Simulation summary

intermetallic TaW3Mo4 (100) (space group No. 71), 7.9 Å film | HSE06 (remark: doubtful: it includes the strain energy of another functional's geometry) | surface energy 4.00 J/m2